Computed values

compound, space group, system, method, remark, result
LiScCu₂, "Fm3̄m, cubic", "wavelength: 633, thickness: 10", "PBE, for the best-conducting or the mean polarisation", -, energy of the lowest plasmon for the best-conducting or the mean polarisation 12.05 eV
Li₂PdSn₂, "I4₁/amd, tetragonal", -, "r²SCAN, for the best-conducting or the mean polarisation", above a zero of ε1 at 2.56 eV that is too damped to count, energy of the lowest plasmon for the best-conducting or the mean polarisation 12.64 eV
ScZn2Ga3, P-3m1, -, "r²SCAN, for the best-conducting or the mean polarisation", -, energy of the lowest plasmon for the best-conducting or the mean polarisation 14.15 eV
BaMg₂IrH₈, "Pmmm, orthorhombic", "wavelength: 633, thickness: 10", "r²SCAN, for the best-conducting or the mean polarisation", -, energy of the lowest plasmon for the best-conducting or the mean polarisation 2.14 eV
Rh₅CdZnIn₃₇, "P4, tetragonal", "wavelength: 633, thickness: 10", "r²SCAN, for the best-conducting or the mean polarisation", -, energy of the lowest plasmon for the best-conducting or the mean polarisation 12.60 eV
dicalcium nitride (Ca₂N), "R3̄m, rhombohedral", "wavelength: 1550, thickness: 10", "PBEsol, for the best-conducting or the mean polarisation", -, energy of the lowest plasmon for the best-conducting or the mean polarisation 1.28 eV; photon energy at which transitions between bands give an ε2 of 1 for the best-conducting or the mean polarisation 1.58 eV
Mg5CdAs, P4/mmm, -, "r²SCAN+rVV10, for the best-conducting or the mean polarisation", -, energy of the lowest plasmon for the best-conducting or the mean polarisation 12.17 eV
ScZrP, Pnma, -, "r²SCAN, for the best-conducting or the mean polarisation", above a zero of ε1 at 0.16 eV that is too damped to count, energy of the lowest plasmon for the best-conducting or the mean polarisation 17.81 eV
BaInSn2, P4/mmm, -, "r²SCAN, for the best-conducting or the mean polarisation", -, energy of the lowest plasmon for the best-conducting or the mean polarisation 11.64 eV
NaHg, "Pm3̄m, cubic", -, "r²SCAN, for the best-conducting or the mean polarisation", -, energy of the lowest plasmon for the best-conducting or the mean polarisation 2.74 eV
rock-salt tin antimonide, -, "wavelength: 633, thickness: 10", "PBE, for the best-conducting or the mean polarisation", -, energy of the lowest plasmon for the best-conducting or the mean polarisation 4.61 eV; photon energy at which transitions between bands give an ε2 of 1 for the best-conducting or the mean polarisation 0.46 eV
TlBiZr₂Cl₄, "P6̄m2, hexagonal", -, "r²SCAN+rVV10, for the best-conducting or the mean polarisation", -, energy of the lowest plasmon for the best-conducting or the mean polarisation 5.27 eV
Lu₅Zn₂N₅, "I4/mmm, tetragonal", -, "r²SCAN+rVV10, for the best-conducting or the mean polarisation", -, energy of the lowest plasmon for the best-conducting or the mean polarisation 17.06 eV
NaLiAuIn, "F4̄3m, cubic", -, "r²SCAN, for the best-conducting or the mean polarisation", -, energy of the lowest plasmon for the best-conducting or the mean polarisation 2.65 eV
Pd₆SiP, "Amm2, orthorhombic", -, "r²SCAN, for the best-conducting or the mean polarisation", -, energy of the lowest plasmon for the best-conducting or the mean polarisation 18.18 eV
Ra₃BaPt₂, "R3m, rhombohedral", "wavelength: 633, thickness: 10", "r²SCAN, for the best-conducting or the mean polarisation", above a zero of ε1 at 2.17 eV that is too damped to count, energy of the lowest plasmon for the best-conducting or the mean polarisation 6.32 eV
ordered Sr₀.₅Ca₀.₅Cu₂Si₂, "P4/mmm, tetragonal", -, "r²SCAN, for the best-conducting or the mean polarisation", above a zero of ε1 at 2.14 eV that is too damped to count, energy of the lowest plasmon for the best-conducting or the mean polarisation 14.64 eV
VWP₂, "P6₃/mmc, hexagonal", -, "r²SCAN, for the best-conducting or the mean polarisation", -, energy of the lowest plasmon for the best-conducting or the mean polarisation 22.66 eV
CaZr₂S₃, "P3̄m1, trigonal", -, "r²SCAN+rVV10, for the best-conducting or the mean polarisation", above a zero of ε1 at 3.15 eV that is too damped to count, energy of the lowest plasmon for the best-conducting or the mean polarisation 19.42 eV
MgRhSb, F-43m, -, "r²SCAN, for the best-conducting or the mean polarisation", -, energy of the lowest plasmon for the best-conducting or the mean polarisation 3.06 eV
SrHg₂Al₂, "I4/mmm, tetragonal", -, "r²SCAN, for the best-conducting or the mean polarisation", above a zero of ε1 at 1.32 eV that is too damped to count, energy of the lowest plasmon for the best-conducting or the mean polarisation 10.26 eV
NaSc4Se5, R3m, "wavelength: 633, thickness: 200", "PBEsol, for the best-conducting or the mean polarisation", above a zero of ε1 at 1.69 eV that is too damped to count, energy of the lowest plasmon for the best-conducting or the mean polarisation 17.69 eV
ZrSi2-type LuGe₂, -, -, "r²SCAN+rVV10, for the best-conducting or the mean polarisation", above a zero of ε1 at 3.00 eV that is too damped to count, energy of the lowest plasmon for the best-conducting or the mean polarisation 16.57 eV
PdAgCd2, Fm-3m, -, "r²SCAN, for the best-conducting or the mean polarisation", above a zero of ε1 at 2.82 eV that is too damped to count, energy of the lowest plasmon for the best-conducting or the mean polarisation 7.86 eV
cubic PbMoO₃, -, -, "r²SCAN, for the best-conducting or the mean polarisation", -, energy of the lowest plasmon for the best-conducting or the mean polarisation 11.88 eV
Li₂CuSn₂, "I4₁/amd, tetragonal", -, "r²SCAN, for the best-conducting or the mean polarisation", -, energy of the lowest plasmon for the best-conducting or the mean polarisation 13.47 eV
AuCu3-type YSn₃, -, -, "r²SCAN, for the best-conducting or the mean polarisation", -, energy of the lowest plasmon for the best-conducting or the mean polarisation 13.91 eV
Sr₂HgN, "P3̄m1, trigonal", -, "r²SCAN+rVV10, for the best-conducting or the mean polarisation", above a zero of ε1 at 2.31 eV that is too damped to count, energy of the lowest plasmon for the best-conducting or the mean polarisation 10.32 eV
ordered Mg₀.₆Hg₀.₄, "P4/mbm, tetragonal", "wavelength: 250, thickness: 10", "PBE, for the best-conducting or the mean polarisation", -, energy of the lowest plasmon for the best-conducting or the mean polarisation 8.86 eV
Mg₂B, "Pnma, orthorhombic", "wavelength: 250, thickness: 10", "PBEsol, for the best-conducting or the mean polarisation", -, energy of the lowest plasmon for the best-conducting or the mean polarisation 13.98 eV
γ′-TiCo₃, -, "wavelength: 633, thickness: 10", "r²SCAN, for the best-conducting or the mean polarisation", -, energy of the lowest plasmon for the best-conducting or the mean polarisation 13.46 eV
PtTeI, "Pmmn, orthorhombic", -, "r²SCAN+rVV10, for the best-conducting or the mean polarisation", -, energy of the lowest plasmon for the best-conducting or the mean polarisation 18.10 eV